r2SCAN gives a chlorine substitutional in Rh (rhodium) in Fm$\bar{3}$m (supercell with 108 lattice sites) (remark: not checked against measurements) a formation energy difference E$_f$(Cl_i) − E$_f$(this site), with any replaced atom at its bulk chemical potential of 2.55 eV.